Computed values

According to r2SCAN, phosphorus at the silicon position next to hafnium at the silicon position in β-trisilicon tetranitride (net charge +1 e) (remark: such values missed their lab check) has a N 1s binding energy shift relative to defect-free bulk in the initial-state approximation (single atom 0.9 Å from the defect centre) of 0.82 eV, a N 1s binding energy shift relative to defect-free bulk in the initial-state approximation (single atom 2.2 Å from the defect centre) of 0.13 eV, an initial-state N 1s BE shift vs. the perfect crystal (avg. of 2 atoms, 2.4 Å from defect center) of 1.46 eV, a Si 2p binding energy shift relative to defect-free bulk in the initial-state approximation (single atom 2.6 Å from the defect centre) of 0.72 eV, a N 1s binding energy shift relative to defect-free bulk in the initial-state approximation (single atom 3.0 Å from the defect centre) of 1.20 eV and an initial-state N 1s BE shift vs. the perfect crystal (avg. of 2 atoms, 3.1 Å from defect center) of -0.22 eV.